Simulation summary

Compound; Space group; System; Theory; Azimuthally averaged tensile surface stress [N/m]
monoclinic Sb2AsS2(20-1) surface; C2/m; Sb-terminated, with SbAsS beneath; r2SCAN+rVV10; 0.0
Sr4SeS3; C2/m; (31-1) surface, ending in Sr4SeS3 over Sr4SeS3; r2SCAN+rVV10; 0.9
orthorhombic Hf2Ga3(010) surface; Fdd2; terminated by half a layer of Ga, with Hf beneath; r2SCAN; 1.9
orthorhombic YNiC2(100) surface; Amm2; terminated by half a layer of Y, with NiC2 beneath; r2SCAN; 0.4
B2 zirconium cobalt(111) surface; Pm-3m; terminated by half a layer of Zr, with Co beneath; r2SCAN; 2.3
orthorhombic RhBi3(101) surface; Pnma; Bi-terminated, with Bi, Bi and Bi beneath; r2SCAN+rVV10; 0.3
orthorhombic CaNi2O3(O2); Pmmn; (001)-oriented surface, terminated by 2 O, with Ca and O beneath; r2SCAN; 0.0
triclinic BiTe2Br4(-111) surface; P-1; Br-terminated, with Br and Br beneath; r2SCAN+rVV10; 0.2